| Formula | Case | Theory | Remark | Result |
|---|---|---|---|---|
| bare RuO2(110) | ordered monolayer of the thiol C12H26S (R-SH → RS* + H*, R = dodecyl, H* on a surface anion) | r2SCAN+rVV10 on rev-vdW-DF2 geometries | not checked against measurements; r2SCAN+rVV10's magnetism here may be an artefact; a small difference, which magnifies errors; at one density or more, without spin, though the layer may be magnetic | incremental reaction energy per added molecule (2.55 → 3.40 nm⁻², negative if exothermic) -2.4 eV |
| bare Al(111) | ordered monolayer of the carboxylic acid C13H26O2 (R-COOH → RCOO* + ½ H2, R = dodecyl) | BEEF-vdW on rev-vdW-DF2 geometries | not checked against measurements; a thicker slab binds a little more weakly; a small difference, which magnifies errors | incremental reaction energy per added molecule (3.63 → 4.15 nm⁻², negative if exothermic) -2.4 eV; incremental reaction energy per added molecule (4.15 → 4.84 nm⁻², negative if exothermic) -1.7 eV |
| clean TiO2 anatase (101) | ordered monolayer of the carboxylic acid C12H25NO2 (R-COOH → RCOO* + H*, R = 11-aminoundecyl, H* on a surface anion) | optB88-vdW on rev-vdW-DF2 geometries | not checked against measurements; a small difference, which magnifies errors | incremental reaction energy per added molecule (2.58 → 3.45 nm⁻², negative if exothermic) -2.8 eV; incremental reaction energy per added molecule (3.45 → 5.17 nm⁻², negative if exothermic) -2.8 eV |
| α-quartz SiO2(10-10) with 7.6 vicinal silanols per nm² | ordered monolayer of the silanetriol C10H7F17O3Si (O-H* + R-Si(OH)3 → O-Si(OH)2R* + H2O, R = 1H,1H,2H,2H-perfluorodecyl) | BEEF-vdW on rev-vdW-DF2 geometries | not checked against measurements; the silanes aren't cross-linked; a small difference, which magnifies errors | incremental reaction energy per added molecule (2.55 → 3.82 nm⁻², negative if exothermic) -1.0 eV |